Computed values

[DFT (PBE)] VSeTe, sheet, +1% uniaxial strain along a shortest lattice vector: a-axis lattice constant = 3.504 Å, lattice parameter b = 5.983 Å, average nearest-neighbour interatomic distance = 2.576 Å, vertical distance between the top and bottom atoms = 3.526 Å, min. V–1NN distance = 2.501 Å, longest V–X distance (X = first-shell neighbor) = 2.715 Å